* Al6AcBa (space group Amm2), hydrogen interstitial defect: r2SCAN Eb of one added H atom 0.59 eV, effective volume of one added hydrogen atom -0.5 Å3, net cell magnetic moment change ΔM for one added H atom 0.00 μB